First-principles data

Formula, Space group, Method, Inverse screening radius [Å⁻¹]
orthorhombic ZnGeN2, -, a fit to the RPA's screening (on r2SCAN's bands), 1.42
monoclinic InScTe3, C2/m, a fit to the RPA's screening (on r2SCAN's bands), 1.15
B1 LiBr, -, a fit to the RPA's screening (on r2SCAN's bands), 1.21
CuAl5S8, P-42m, a fit to the RPA's screening (on r2SCAN's bands), 1.25
Li3NbO4, I-43m, a fit to the RPA's screening (on r2SCAN's bands), 1.41
tetragonal SnZnNa2S4, I-4, a fit to the RPA's screening (on r2SCAN's bands), 1.17
In2Ga3As3S3, Pmm2, a fit to the RPA's screening (on r2SCAN's bands), 1.17
hexagonal MoN2, P-6m2, a fit to the RPA's screening (on r2SCAN's bands), 1.56